1. clean rutile TiO2 (110) surface, ordered monolayer of the phosphonic acid C7H9O3P (R-PO(OH)2 → RPO3H* + H*, R = benzyl, H* on a surface anion): r2SCAN+rVV10 on rev-vdW-DF2 geometries (remark: not checked against measurements; sensitive to the slab's thickness; a small difference, which magnifies errors; at one density or more, protons moved, so the layer isn't quite the equation's product) ΔE per added molecule (2.61 → 3.49 molecules/nm², ΔE < 0 favorable) -2.2 eV
2. bare Rh(111) surface, ordered monolayer of the phosphonic acid C11H26NO3P (R-PO(OH)2 → RPO3H* + ½ H2, R = 11-aminoundecyl): rev-vdW-DF2 (remark: not checked against measurements; a small difference, which magnifies errors) ΔE per added molecule (3.22 → 4.02 molecules/nm², ΔE < 0 favorable) -2.6 eV, ΔE per added molecule (4.02 → 4.60 molecules/nm², ΔE < 0 favorable) -2.2 eV
3. pristine RuAl(110), ordered monolayer of the thiol C8H18S (R-SH → RS* + ½ H2, R = octyl): r2SCAN+rVV10 on rev-vdW-DF2 geometries (remark: not checked against measurements; r2SCAN+rVV10's magnetism here may be an artefact; a small difference, which magnifies errors) ΔE per added molecule (3.19 → 3.99 molecules/nm², ΔE < 0 favorable) -3.0 eV, ΔE per added molecule (3.99 → 5.32 molecules/nm², ΔE < 0 favorable) -1.9 eV
4. bare Pt(111), ordered monolayer of the sulfonic acid C8H18O3S (R-SO3H → RSO3* + ½ H2, R = octyl): BEEF-vdW on rev-vdW-DF2 geometries (remark: not checked against measurements; a small difference, which magnifies errors; at one density or more, includes a rearrangement of the surface) ΔE per added molecule (3.75 → 4.28 molecules/nm², ΔE < 0 favorable) -0.7 eV, ΔE per added molecule (4.28 → 5.00 molecules/nm², ΔE < 0 favorable) 1.0 eV